compound & case & theory & remark & donor ionization energy (0/+) [eV] & (-/0) CTL below the CBM [eV] & (0/+) CTL above the VBM [eV] & acceptor ionization energy (-/0) [eV] \\
\hline
N on O's site in amorphous InGaZnO4 & at an O site originally bonded to Ga at 1.83 Å, In at 2.11 Å, In at 2.18 Å, In at 2.27 Å & HISS & a learned potential made the glass; not checked against measurements, and a related check on crystals missed; a single hole may be bound too weakly; one site in one model & 1.19 & 1.59 & 2.20 & 1.80 \\